ScGaAl2N4 (Cm) by PET-OMat-S (machine-learned potential) -> ΔE_f -1.2 eV/atom
MoRuN2 (#36) by DFT-PBEsol (remark: doubtful: it includes the strain energy of another functional's geometry) -> ΔE_f -0.1 eV/atom
Si2GeO6 (#5) by DFT-PBEsol -> ΔE_f -2.5 eV/atom
MoReS2Se2 (#156) by rSCAN (remark: doubtful: it includes the strain energy of another functional's geometry) -> ΔE_f -0.5 eV/atom
HfZrTi2O8 (P2) by DFT-PBEsol -> ΔE_f -3.4 eV/atom
AlB5N6 (#155) by DFT-PBEsol (remark: doubtful: it includes the strain energy of another functional's geometry) -> ΔE_f -1.1 eV/atom
B3N2P (#44) by DFT-r2SCAN (remark: doubtful: it includes the strain energy of another functional's geometry) -> ΔE_f -0.6 eV/atom
TeMoO6 (Pm) by rVV10 -> ΔE_f -1.4 eV/atom
ordered Mg0.5Zn0.5Se (#160) by DFT-PBE -> ΔE_f -1.0 eV/atom
GeSiCSn (#25) by revTPSS (remark: doubtful: it includes the strain energy of another functional's geometry) -> ΔE_f 0.4 eV/atom
TiZr2O6 (#21) by SevenNet-l3i5 (machine-learned potential) -> ΔE_f -3.1 eV/atom
Na2SrSnO4 (#187) by DFT-PBE -> ΔE_f -1.7 eV/atom